Calculations on cadmium on the indium site (6-fold site) in indium sulfide In₃S₄ [I4₁/amd] (substituted fraction x = 1/12) with PBEsol+D3(BJ) yield a D(E) averaged from about 0.4 eV below to about 0.4 eV above EF of 0.278 states/eV per atom.
Calculations on a neutral Se vacancy (site 2 of 3) in Cd2Hg2SSe3 [P3m1] (32-atom cell, from the pure elements) with SCAN+rVV10 (remark: doubtful: it includes the strain energy of another functional's geometry) yield a formation energy of 1.9 eV.
With HSE06, we obtain for TiVO4 [Pmc21] a magnetization M of 0.2 μ_B/atom.
Calculations on neutral antisite phosphorus on the aluminum sublattice (site 2 of 3) in Al₃GaPSb₃ [R3m] (supercell of 32 atoms) with r²SCAN yield a mean outward displacement of first-shell atoms from the defect site of 0.044 Å and a largest displacement magnitude among host-lattice atoms of 0.046 Å.